* CN2NbW2 in Imm2: GGA-PBEsol bulk modulus 326 GPa
* PtRhTa in P63/mmc: HSE bulk modulus 274 GPa
* Sc3Cu2Zn3 in P-62m: GGA-PBEsol bulk modulus 90 GPa
* Ge3S5Te in P31m: rVV10 bulk modulus 39 GPa
* As3Ge2Mg2P in C2: MACE-MPA-0+D3(BJ) (machine-learned potential) bulk modulus 65 GPa
* PPd5Ti in P4/mmm: HSE bulk modulus 190 GPa
* NaZnAsO4 in I-4: PET-OMat-S+D3(BJ) (machine-learned potential) bulk modulus 51 GPa
* Rh5Ti3 in P4/mmm: GGA-PBEsol bulk modulus 213 GPa
* AgCd2Ga in R3m: GGA-PBEsol bulk modulus 73 GPa
* AsBiLi6 in P-6m2: PET-OMat-S (machine-learned potential) bulk modulus 29 GPa
* zinc-blende Si0.5Ge0.5 in F-43m: PET-OMAD-S (machine-learned potential) bulk modulus 77 GPa
* Mg3ZnSe4 in R-3m: PET-OMat-S (machine-learned potential) bulk modulus 60 GPa